second transition state in the aqueous cleavage of the Si-F bond of Si(OH)3-F by acid hydrolysis with H3O⁺, 1 further explicit water, etchant at 1 mol/L, associative path; at this point: Si-F breaks and H transfer | B3LYP-D4/C-PCM | Si–F_LG distance (LG: leaving group): 2.309 Å | magnitude of the imaginary frequency ν‡: 151 1/cm
the transition state of the gas-phase ligand exchange WH2F4 + SiH4 → WH3F3 + SiH3F, singlet path | ωB97X-D3(BJ) (remark: a structure keeps a stray imaginary mode) | interatomic distance R(Si-F) of the incipient bond: 1.82 Å | Mayer bond order of the incipient Si···F bond: 0.61
first transition state in the aqueous cleavage of the Si-F bond of Si(OH)3-F by acid hydrolysis with H3O⁺, 4 further explicit waters, etchant at 1 mol/L, associative path; at this point: Si-O forms | B3LYP-D4/C-PCM | Si–F_LG distance (LG: leaving group): 1.620 Å | magnitude of the imaginary frequency ν‡: 89 1/cm | silicon–oxygen separation along the forming bond: 2.576 Å | angle of the bond being formed to the leaving-group bond: 176 deg
saddle point for the gas-phase InH2F + SiH4 → InH3 + SiH3F ligand-exchange reaction, singlet-state reaction | ωB97X-D3(BJ) | interatomic distance R(Si-F) of the incipient bond: 1.81 Å | Mayer bond order of the incipient Si···F bond: 0.62